{"compound": "amorphous organosilica (SiCOH) with a quarter of its siloxane linkages replaced by Si-CH2-Si (represented by Si32C16O48H32)", "system": "reaction Si-O + CH3OH → Si-OCH3 + H-O of one molecule with one Si-O bond, local geometry of one 1.64 Å bond selected for low product-state energy: target Si linked to 3 O and 1 C, outgoing O to 2 Si with a bridging angle of 135°", "method": "rev-vdW-DF2 on r2SCAN+rVV10 geometries", "remark": "the same calculation in r2SCAN+rVV10 missed its lab check on reaction energies; the glass is a bond-switching model", "reaction energy ΔE referenced to the isolated molecule and the bare glass, negative if favorable [eV]": -0.22}
{"compound": "AlN", "system": "Ge–Zn defect pair (Ge_{Al}–Zn_{Al}), charge -1, spin 1/2, about C1 symmetry, nucleus: Al with 4 N at 1.89 to 1.90 Å, 5.22 Å from the atom with the most spin", "method": "DD-PBE0 on HSE06 geometries", "remark": "this charge is never the stable one; the isotropic part lacks core polarization", "²⁷Al Fermi contact coupling A_iso [MHz]": 13.7, "b(²⁷Al) = (A∥ − A_iso)/2 [MHz]": 0.45}
{"compound": "WC", "space_group": "#187", "system": "freestanding (0001) thin film (t = 0.71 nm), 5 atomic planes, W termination on each side, ordered O adsorption on the top surface at 6.8 atoms nm⁻², [11-20] transport at 300 K", "method": "r²SCAN", "remark": "not checked against measurements", "conductance per unit width in the ballistic limit [G₀/nm]": 3.91, "Sharvin conductance per unit area [×10¹⁵ S/m²]": 0.427, "ballistic conductance per area normalized to the bulk value": 1.61, "(σ/τ)/(σ/τ)_bulk at equal constant τ": 1.52, "ballistic conductance ratio G/G_clean (same crystallographic direction)": 0.825}
{"compound": "GaAs", "system": "Be–O defect pair (Be_{Ga}–O_{As}), charge -1, spin 1/2, about Cs symmetry, nucleus: As with 4 Ga at 2.46 Å, 6.21 Å from the atom with the most spin, mean of 2 alike", "method": "HSE06", "remark": "this charge is never the stable one; the isotropic part lacks core polarization; in a test radical the isotropic part was over 25% off the all-electron value", "smallest-magnitude principal value of the ⁷⁵As hyperfine tensor [MHz]": 52.0, "⁷⁵As principal hyperfine coupling constant of intermediate magnitude [MHz]": 53.3, "largest-magnitude principal value of the ⁷⁵As hyperfine tensor [MHz]": 68.5}
{"compound": "arsenic vacancy near the interface between Al2O3 and Ga-terminated GaAs(001)", "system": "4.7 Å into the GaAs from interface 1, the upper cation-terminated (001) face of GaAs against Al2O3, site bonded to 4 Ga", "method": "r²SCAN", "remark": "one site in one model; the same calculation in HSE06 missed its lab check", "effective electron correlation energy, U_eff, of the defect in charge state +1 [eV]": 0.91, "effective electron correlation energy, U_eff, of the defect in charge state 0 [eV]": 0.01}
{"compound": "OH/H-terminated Si(100)-(2×1) (one of each per dimer, all OH on the same side of the dimer row)", "system": "In atom (bonded to 3 Cl, and to O of the surface) of intact adsorbed InCl3, coverage 0.85 × 10¹⁴ cm⁻²", "method": "r2SCAN ΔSCF on r2SCAN+rVV10 geometries", "remark": "its lab check passed, but had no case like this; the surface is metastable, as it has a lower form; its calibration, in a metal, may not carry over; less sure, as electrons probably drifted into a level that the hole pulls down", "BE(In 3d5/2) relative to E_vac of the surface prior to adsorption (single-line experimental calibration) [eV]": 450.45}
{"compound": "the reaction SiH2* → SiH* + H* on Si-terminated tetragonal MoSi2(112)", "method": "harmonic transition-state theory on RPBE//rev-vdW-DF2", "log10 kf(200 °C) in s⁻¹": 6.2, "log10 kf(300 °C) in s⁻¹": 7.3, "log10 kf(400 °C) in s⁻¹": 8.1}
{"compound": "solid Ti(C8H14NO2)2(OtBu)2 (C8H14NO2 has SMILES CC1(C)COC(C(C)(C)[O-])=N1)", "system": "ordered model of a disordered molecular solid, space group P21/c, 4 formula units in the primitive cell, assumed isostructural with the zirconium analog", "method": "rev-vdW-DF2", "crystal density [g/cm3]": 1.199, "unit cell dimension along the unique axis [Å]": 18.633}